| Compound | Space group | System | Method | Remark | Result |
|---|---|---|---|---|---|
| amorphous InGaZnO_x (In/Ga/Zn molar ratio 3/2/1) | - | Ga atom (bonded to 4 O; 2.65 Å from the defect) at an O vacancy (charge +2; the missing O was bonded to 1 In, 2 Ga and 1 Zn; nearest metals In at 2.3 Å, Zn at 2.4 Å, Ga at 2.6 Å, Ga at 2.7 Å and Ga at 3.1 Å) | HSE06 on r2SCAN geometries | such values missed their lab check; a learned potential made the glass | quadrupole interaction constant C_Q of the ⁷¹Ga nucleus -22.4 MHz |
| α-cristobalite SiO2(101) with a single-silanol density of 4.9 nm⁻² | - | reaction O-GaEt2* + H → O-GaEt(CH2CH2)* + H2 (hydrogen abstraction by a radical; following O-H* + GaEt3 → O-GaEt2* + C2H6; the grafted Ga is bonded to one O and one OH of the surface), calculated in a cell of 1.63 square nanometers | r2SCAN+rVV10 | not checked against measurements | Ea (from the adsorbed state) 0.10 eV; barrier height measured from the separated reactants 0.07 eV; reverse activation energy relative to the adsorbed products 0.49 eV; maximum rise in energy from any state to a later one on the full reaction and desorption profile 0.10 eV |
| hydroxylated m-HfO2(-111) with 2.3 terminal and 2.3 bridging OH groups per nm² | - | band of the Hf-O stretch of OH bonded to Hf (one mode per cell) at the reacting site after the step (O)2HfCl2* + H2O → (O)2HfCl(OH)* + HCl (earlier: HfCl4 binds at O-H and loses Cl as HCl, then the grafted group loses Cl as HCl to another O-H), cell covering 1.3 square nanometres | rev-vdW-DF2 | the product may have lower forms | average bond length for the stretching mode 2.045 Å |
| O-vacancy defect near the interface of an amorphous ZrO2 film on amorphous Al2O3 | - | in the amorphous Al2O3, 0.1 Å away from interface 1 | HSE06 | one site in one model; the glass itself may hold the carrier; the defect moves or rebonds away from this site; a lower structure may be missing; this method missed its lab check | thermodynamic transition level ε(+2/+1) relative to the valence band maximum of amorphous ZrO2 4.51 eV |
| N on O's site near the interface of amorphous Al2O3 on amorphous InGaZnO4 | - | 1.4 Å into the amorphous Al2O3 from interface 2, at a site bonded to 3 Al | HSE06 | one site in one model; shallow levels aren't counted; includes a wider rearrangement of the stack; a more oxidized form may be more stable; a charge that is stable in HSE06 wasn't tried in r2SCAN | stable charge state at the a-InGaZnO4 VBM 5 e; defect charge state with the Fermi level at the conduction band edge of amorphous InGaZnO4 -1 e |
| reaction Rh(MeCp)(chd)* → Rh(chd)* + (MeCp)* on Rh(211) precovered with 11.2 H per nm² | - | 1.78 nm² cell, chd: 1,3-cyclohexadiene | r2SCAN+rVV10//rev-vdW-DF2 | the same calculation in rev-vdW-DF2 missed its lab check on clean surfaces' barriers; the slab's lower magnetic state isn't used | ETS relative to the gas-phase reactant -2.77 eV |
| amorphous InGaZnO_x (In/Ga/Zn molar ratio 2/3/1) | - | O atom (neighbours Ga at 1.82 Å (which has 4 O), In at 2.04 Å (6 O), In at 2.13 Å (5 O)), no defects, quench #4, broadening = 1 eV, energy calibrated to expt. ZnO peak | LAK with a full core hole on r2SCAN geometries | such values missed their lab check; a learned potential made the glass | onset energy of the oxygen K-edge NEXAFS spectrum at the 0.25 Mb level 531.91 eV; O K-edge XAS centroid (528–548 eV) 538.62 eV; position of the 1st of 2 absorption peaks at the O K edge 537.0 eV; E_peak (O K-edge XAS, 2nd of 2 peaks) 543.1 eV |
| α-Ga2O3 (R-3c) doped with Al on 6.25% of the Ga sites (2.6×10²¹ cm⁻³) | - | periodic array of neutral dopants, at the undoped r2SCAN lattice, site symmetry 3 | r2SCAN | not checked against measurements | ⟨dNN⟩ around Al 1.935 Å; min. NN distance of Al 1.882 Å; largest distance from Al to a nearest neighbor 1.989 Å; displacement Δr of Al relative to the host lattice site 0.06 Å; avg. NN bond length of the replaced host atom (undoped) 1.999 Å |
| β-ZrF4(100) with one added ZrF4 unit | - | ligand transfer F* + CCl4 → Cl* + CFCl3, which hands Cl to the added Zr atom (originally bonded to 6 F), simulation cell with a 1.54 nm² cross-section parallel to the surface | ωB97M-V//r2SCAN+rVV10 | r2SCAN+rVV10 missed its lab check on barriers; the saddle may be that of another motion | intrinsic activation energy (relative to the adsorbed reactant) 0.64 eV; ETS − E_separated reactants 0.26 eV; reverse activation energy from the adsorbed products 0.46 eV; effective activation energy Ea,eff (largest uphill climb from any state to a later one, desorption included) 0.65 eV |
| thermal atomic layer deposition of ruthenium from Ru(acac)2(CO)2 and NH3 on the Ru(10-11) surface | - | doses: 10 Pa for 2 s then 100 Pa for 10 s, with 5 s purges, acac: acetylacetonate | a mean-field microkinetic model on optB88-vdW//rev-vdW-DF2 (worse than guessing on published processes) | this model missed its lab check; the precursor already loosens a ligand as it lands; the model has no sink for the precursor's carbon, so any that stays limits growth | ALD window start temperature (temperature scan 50 to 400 °C) 400 °C |
| (La + W)-doped rutile TiO2 (16-f.u. cell, Ti sites substituted with 2 La and 1 W) | - | lowest-energy configuration found, relaxed to zero stress, space group P1, ideal rutile axes with a ≤ b, single domain at 0 K and constant strain | LDA | the same calculation in r2SCAN+rVV10 missed its lab check; the rutile cell is partly reconstructed; the rutile cell can't hold a distortion that may lower it; the cell is polar, so this may be a frozen ferroelectric's response; undoped rutile TiO2 comes out much too soft | a-axis relative permittivity between −1 and +1 MV/cm 53.4; ΔPa at E = 1 MV/cm (stiffer polarity) 4.59 μC/cm2; energy-storage density W at E = 1 MV/cm (E ∥ a, stiffer sense) 2.27 J/cm³; P_ind at 1 MV/cm along the more polarizable of +a and −a 4.68 μC/cm2; dielectric energy density under 1 MV/cm applied in the more polarizable sense along a 2.35 J/cm³ |
| gas-phase formation of Ti(CH3O)2I2 and HI from Ti(CH3O)I3 and CH3OH by protonolysis | - | - | transition-state theory with Eckart tunneling on r2SCAN-D4//ωB97X-D3(BJ) | the same calculation in ωB97M-V missed its lab check on rates | log10 rate constant (cm3 molecule-1 s-1, 100 °C, high-P limit) -14.3; log10 rate constant (cm3 molecule-1 s-1, 200 °C, high-P limit) -14.2; log10 rate constant (cm3 molecule-1 s-1, 300 °C, high-P limit) -14.2; log10 rate constant (cm3 molecule-1 s-1, 400 °C, high-P limit) -14.1 |
| ZnO(10-10) (wurtzite, clean surface) | - | C atom (in C6H14N; bonded to H, N and 2 C; one of 2 alike) of the adsorbed product of the step SiH3* → SiH2* + H* (earlier: SiH3(NiPr2) dissociates at its bond to NiPr2), adsorbed at an areal density of 0.75/nm² | r2SCAN ΔSCF on r2SCAN+rVV10 geometries | its lab check passed, but had no case like this; the product may have lower forms | C 1s core ionization energy (relative to the vacuum level of the surface with no adsorbate, calibrated using one experimental peak) 290.04 eV |
| amorphous InGaZnO4 with 6.9 OH per nm² | - | band of the bend of OH bonded to Si (one mode per cell) at the reacting site after the step O-Si(SiCl3)Cl2* + H2O → O-Si(SiCl3)Cl(OH)* + HCl (earlier: Si2Cl6 binds at O-H and loses Cl as HCl; SiCl3 = trichlorosilyl), 1.2 nm² cell | r2SCAN+rVV10 | such values missed their lab check in r2SCAN+rVV10; one small patch, and a learned potential made the glass; the product may have lower forms | harmonic vibrational wavenumber ν̃ 1156 1/cm; harmonic wavenumber with deuterium substituted for hydrogen 840 1/cm |
| SiO2 on relaxed Si0.75Ge0.25(001) | - | Ge atom (bonded to 2 Si at 2.40 to 2.45 Å and 1 Ge at 2.48 Å; 0.0 Å from the defect's centre; 1.0 Å into the Si0.75Ge0.25 from the interface) at a Ge dangling bond (backed by two Si and one Ge) (charge -1; 1.0 Å into the Si0.75Ge0.25 from the interface) in a stack | HSE06 ΔSCF | atoms' shifts narrowly missed their lab check; one small model of the interface; the alloy is an ordered stand-in | Ge 2p chemical shift relative to the same atom in the absence of the defect -1.34 eV |
| bare a-Al2O3 | - | C atom (in C2H5S; bonded to 3 H and C) of reacted EtSH (split into C2H5S (on Al) and H (on O)), adsorbed at an areal density of 0.90/nm² | HSE06 ΔSCF on r2SCAN+rVV10 geometries | not checked against measurements; one small patch, and a learned potential made the glass; other products may be lower | binding-energy shift of the C 1s photoelectron peak relative to C attached to 3 H and one C in gaseous ethanethiol -1.13 eV |
| amorphous InGaZnO_x (In/Ga/Zn molar ratio 5/1/3) | - | O atom (bonded to 2 In and 2 Zn; 3.34 Å from the defect) at an O vacancy holding one H (charge -1; as H on metal; the missing O was bonded to 2 In and 2 Zn; nearest metals In at 1.7 Å, In at 2.0 Å, Zn at 2.3 Å, Zn at 2.9 Å and Ga at 3.6 Å) | LAK on r2SCAN geometries | such values missed their lab check; a learned potential made the glass; it may ionize in a larger cell; metals trap two of the electrons, and in HSE06 such forms are almost never as stable as charge +1 | NQCC C_Q for ¹⁷O 2.68 MHz |
| diamond (carbon) | - | Y_C center, total spin moment of 1 μB in the +2 charge state and 0 μB in the +1 charge state | DD-r2SCAN | may be a broken-symmetry spin state; the spin is unsure; such values missed their lab check | free-to-bound emission linewidth at 0 K (electron capture in charge state +2) 0.13 eV |
| H3PO4-mediated Si–N bond cleavage in the SiF3-NHSiH3 cluster model of SiN_x in water | - | 6 extra explicit H2O, [etchant] = 1 M, associative pathway | ωB97M-V/C-PCM//B3LYP-D4 | this method missed its lab check | G_rel of the 3rd intermediate (adduct, T = 25 °C, zero at isolated reactants) -19.3 kJ mol⁻¹; Gibbs free energy of the fourth transition state (H transfer) relative to the separated reactants at 25 °C -6.7 kJ mol⁻¹; ΔG(separated reactants → adduct Int4) at 25 °C -14.1 kJ mol⁻¹; Gibbs free energy at 25 °C of the fifth transition structure (breaking Si–N bond) referenced to the infinitely separated reactants 28.2 kJ mol⁻¹; Gibbs free energy change from the separated reactants to the product complex at 25 °C -37.4 kJ mol⁻¹ |
| gallium(III) phosphide | P6_3mc | wurtzite phase, under uniaxial tensile stress in the [0001] direction | PBEsol | the same calculation in r2SCAN missed its lab check | theoretical tensile strength, taken at the first true-stress peak 16.2 GPa |
| zirconium orthosilicate | I4_1/amd | Vac_O center, total spin moment of 0 μB in the 0 charge state and 1 μB in the -1 charge state | HSE06 | such values missed their lab check | lattice relaxation energy in charge state 0, starting from the relaxed structure of charge state -1 0.84 eV; Huang–Rhys factor on the q = 0 potential energy surface, starting from the q = -1 structure 16; energy of the effective phonon mode at charge 0, 1D configuration coordinate for the 0/-1 transition 41 meV; energy of the effective phonon mode at charge -1, 1D configuration coordinate for the 0/-1 transition 38 meV; FWHM at 0 K of the luminescence from hole capture by a centre of charge -1 0.53 eV |
| AbA/BcB/AbA/CaC/AbA-stacked 5-layer MoSe2 | - | stacking order: bottom → top, anions: uppercase | HSE06 on r2SCAN+rVV10 geometries | not checked against measurements | valence band edge Ev at the zone centre relative to the vacuum above the top surface -5.415 eV; share of the VBM partial charge density in layer 1 from the bottom 10 %; share of the VBM partial charge density in layer 2 from the bottom 40 %; share of the VBM partial charge density in layer 3 from the bottom 35 %; share of the VBM partial charge density in layer 4 from the bottom 13 %; share of the VBM partial charge density in layer 5 from the bottom 2 % |
| hafnium-doped InP (F-43m) with a dopant concentration of 6.1×10²⁰ atoms/cm³ (3.12% of the indium replaced) | - | neutral dopants in a periodic supercell, lattice constants fixed at the undoped r2SCAN+rVV10 values, without SOC | LAK on r2SCAN geometries | the same calculation in HSE06 missed its lab check; dopant states pin the Fermi level, so the carrier count is an estimate | shift of the absorption onset to higher energy on filling the rigid bands of the undoped host with as many electrons 0.218 eV; rigid-band electron optical effective mass of the undoped host at equal carrier density 0.144 m_e; ħω_p (unscreened, undoped host in the RBA, equal electron density) 0.419 eV |
| the aqueous oxidation of the Si-Si bond of SiF3-Si(OH)3 (a cluster model of silicon) by peracetic acid | - | 3 further explicit waters, etchant at 1 mol/L, multistep oxidation | ωB97M-V/C-PCM//B3LYP-D4 | this method missed its lab check | ΔGRC relative to isolated reactants (T = 25 °C) 9.4 kJ mol⁻¹; relative Gibbs energy of TS1 (Si-O bond forming and H transfer, 25 °C, separated reactants taken as zero) 33.7 kJ mol⁻¹; ΔG of the adduct intermediate with respect to the separate reactants at 25 °C 20.1 kJ mol⁻¹; Gibbs free energy of TS2 (Si–O formation, Si–Si and O–O cleavage, H transfer) relative to the separated reactants at 25 °C 44.5 kJ mol⁻¹; Gibbs free energy change from the separated reactants to the product complex at 25 °C -570.2 kJ mol⁻¹ |